Simulation summary

Q: What does transition-state theory on HSE06-D3(BJ)//r2SCAN+rVV10 give for tricarbonyl(2,3-dimethylbutadiene)ruthenium adsorbed on OH-terminated 4H-SiC(0001) (one OH per surface Si atom) (10 Pa gas pressure, 0.98 nm² cell) (remark: not checked against measurements; on the hexagonally stacked one of this polytype's two terraces)?
A: The log10 of the equilibrium fractional coverage by the intact molecule, ignoring reactions (250 °C) is -9.0.